DFT results

Crystal; Space group; Case; Theory; Remark; Heat of formation [eV/atom]; measured
magnesium titanium trioxide (MgTiO3); P4mm, tetragonal; -; DFT (r2SCAN); -; -2.99; MgTiO3 (R-3): formation enthalpy = -1571.8 kJ/mol (298 K)
ordered Ta0.5Nb0.5N; Pmma, orthorhombic; -; SevenNet-l3i5 (machine-learned potential); -; -1.09; -
MnPdGe; P-62m; spins ferromagnetic; revPBE; doubtful: it includes the strain energy of another functional's geometry; -0.30; -
ordered Ta0.75Nb0.25C; P-6m2, hexagonal; -; MACE-MPA-0 (machine-learned potential); -; -0.46; -